DFT results

crystal & case & functional & minimum adsorbate–surface Rh–Al distance [angstrom] & shortest Rh_ads–Rh_surf distance [angstrom] & internal Rh-P bond length of the adsorbate [angstrom] & internal F-P bond length of the adsorbate [angstrom] \\
\hline
Rh(PF₃) adsorbate on the RhAl(110) slab with mixed Al–Rh termination and a pre-existing adlayer of 4.0 Al(CH₃) units per nm² & surface cell area 1.01 nm² & rev-vdW-DF2 & 2.52 & 2.92 & 2.17 & 1.59 \\